First-principles data

The (11-20) surface of ordered Ta0.5Nb0.5N in P-6m2 (t_film = 7.4 Å) was studied in PBE, where its N(E) within ~0.2 eV of EF equals 0.545 states/eV per atom.
The (010) surface of TiMo in Cmmm (t_film = 13.9 Å) was studied in MS2, where its N(E) within ~0.2 eV of EF equals 1.109 states/eV per atom.
Within PBEsol, the (111) surface of CuNi3 in Pm-3m (t_film = 6.0 Å) (remark: doubtful) is found to have a N(E) within ~0.2 eV of EF of 1.389 states/eV per atom.
Within PW91, a film, in (001) orientation, of CuAuSn (approx. thickness 13 Å, Sb instead of the outermost Sn) is found to have a N(E) within ~0.2 eV of EF of 0.389 states/eV per atom.
Within r2SCAN+D3(BJ), 1T-tantalum disulfide is found to have a N(E) within ~0.2 eV of EF of 0.510 states/eV per atom and an average Fermi velocity of 5.255 10⁵ m/s.
Within PBE, the (111) surface of γ′-WCo3 (t_film = 8.3 Å) is found to have a N(E) within ~0.2 eV of EF of 1.046 states/eV per atom, a spin polarisation in the vicinity of the Fermi level of -49.61 % and a maximum local spin moment of 0.693 Bohr magnetons.
AuCu3-type YSn3 in Pm-3m was studied in PBEsol (remark: doubtful), where its N(E) within ~0.2 eV of EF equals 0.485 states/eV per atom and its average Fermi velocity equals 7.195 10⁵ m/s.
Within PBE, CoNiB2 in Amm2 is found to have a N(E) within ~0.2 eV of EF of 0.518 states/eV per atom and an average Fermi velocity of 3.336 10⁵ m/s.
Within PBE, the (001) surface of rock-salt yttrium monoxide (t_film = 14.5 Å) is found to have a N(E) within ~0.2 eV of EF of 0.373 states/eV per atom.
Within LDA, the (10-10) surface of MnNiS2 in R-3m (3.8 Å film) is found to have a N(E) within ~0.2 eV of EF of 0.716 states/eV per atom, a spin polarisation in the vicinity of the Fermi level of -7.27 % and a maximum local spin moment of 2.205 Bohr magnetons.
The (010) surface of CoNiAlAs in Pmc2_1 (t_film = 5.7 Å) was studied in AM05, where its N(E) within ~0.2 eV of EF equals 0.700 states/eV per atom.
Within PBE, the (001) surface of LiNiO2 in I41/amd (6.2 Å film) is found to have a N(E) within ~0.2 eV of EF of 0.529 states/eV per atom.
Within PBE, the (10-10) surface of MnNbAs2 in P-3m1 (9.3 Å film) is found to have a N(E) within ~0.2 eV of EF of 0.746 states/eV per atom, a spin polarisation in the vicinity of the Fermi level of -33.75 % and a maximum local spin moment of 3.289 Bohr magnetons.
Within PBEsol, the (10-10) surface of TiTaN2 in P-3m1 (5.1 Å film) is found to have a N(E) within ~0.2 eV of EF of 0.690 states/eV per atom.
Within r2SCAN, the (110) surface of B2 ruthenium aluminide (t_film = 8.4 Å) is found to have a N(E) within ~0.2 eV of EF of 0.808 states/eV per atom.
Within LDA, WC-type tungsten mononitride is found to have a N(E) within ~0.2 eV of EF of 0.518 states/eV per atom and an average Fermi velocity of 6.992 10⁵ m/s.
The (100) surface of WGe2 in I4/mmm (11.6 Å film) was studied in r2SCAN, where its N(E) within ~0.2 eV of EF equals 0.483 states/eV per atom.
A 2D form of Ta2PdSe6 in C2/m (2-layer) was studied in PBE+D3(BJ), where its N(E) within ~0.2 eV of EF equals 0.155 states/eV per atom.
The (110) surface of NiH in Fm-3m (15.8 Å film) was studied in revPBE (remark: doubtful), where its N(E) within ~0.2 eV of EF equals 0.549 states/eV per atom.
Within PBE, NiCu3 in Pmmm (remark: doubtful) is found to have a N(E) within ~0.2 eV of EF of 0.529 states/eV per atom.
Within PBEsol, Ta3Ge4Si2 in C222 is found to have a N(E) within ~0.2 eV of EF of 0.382 states/eV per atom.
PbSnSe3 in R3m was studied in rev-vdW-DF2, where its N(E) within ~0.2 eV of EF equals 0.288 states/eV per atom.
Within r2SCAN, the (010) surface of NiSi in Pmmn (11.5 Å film) is found to have a N(E) within ~0.2 eV of EF of 0.334 states/eV per atom.
The (110) surface of VTaC2 in P4/mmm (t_film = 8.6 Å) was studied in PBEsol, where its N(E) within ~0.2 eV of EF equals 0.546 states/eV per atom.